First-principles data

formula & theory & formation energy [eV/atom] & experimental value \\
\hline
δ-SrSiO3 & r2SCAN+rVV10 & -3.30 & SrSiO3 (C2/c): formation enthalpy -390.6 kcal/mol \\